Calculated properties

rev-vdW-DF2 run on reaction Mo(CH2CHCH2)Cp(CO)2* + O* → MoCp(CO)2* + CH2CH(CH2)O* on Mo(110) (remark: this method missed its lab check; only an estimate, as no saddle converged) finished: Ea relative to separately adsorbed reactants = 1.39 eV
r²SCAN+rVV10//rev-vdW-DF2 run on RhCl(CO)2(a) + AlH3(a) → AlH3Cl(a) + Rh(CO)2(a) on a Rh(111) surface (remark: the same calculation in rev-vdW-DF2 missed its lab check; the slab's lower magnetic state isn't used) finished: Ea relative to separately adsorbed reactants = 0.54 eV
r²SCAN+rVV10//rev-vdW-DF2 run on the reaction IrCl(CO)3* + Si* → Ir(CO)3* + SiCl* on Ir(111) (remark: the same calculation in rev-vdW-DF2 missed its lab check) finished: Ea relative to separately adsorbed reactants = 0.55 eV
RPBE//rev-vdW-DF2 run on reaction of adsorbed MoI2 with adsorbed H to give adsorbed MoI and HI on the Si-terminated hexagonal MoSi2(10-11) surface (remark: the saddle is only one stage's, and another may be higher; DFT didn't follow the whole path) finished: Ea relative to separately adsorbed reactants = 1.45 eV
r²SCAN+rVV10//rev-vdW-DF2 run on the reaction TaI2* + H* → TaI* + HI* on Si-terminated TaSi2(10-12) (remark: the same calculation in rev-vdW-DF2 missed its lab check; the surface itself rearranges) finished: Ea relative to separately adsorbed reactants = 1.74 eV
r²SCAN+rVV10//rev-vdW-DF2 run on formation of adsorbed HCl from RhCl* and H*, leaving Rh*, on Al/Rh-terminated RhAl(110) (remark: the same calculation in rev-vdW-DF2 missed its lab check) finished: Ea relative to separately adsorbed reactants = 1.71 eV
r²SCAN+rVV10//rev-vdW-DF2 run on reaction cymene* + O* → cyclo[C(C(CH3)2)CHCHC(CH3)CHCH]* + OH* on Ru(0001), cymene: p-cymene (remark: the same calculation in rev-vdW-DF2 missed its lab check) finished: Ea relative to separately adsorbed reactants = 1.58 eV
optB88-vdW//rev-vdW-DF2 run on the reaction SiCl* + H* → HCl* + Si* on Si-terminated MnP-type RhSi(011) (axes b < a < c) (remark: the same calculation in rev-vdW-DF2 missed its lab check) finished: Ea relative to separately adsorbed reactants = 1.45 eV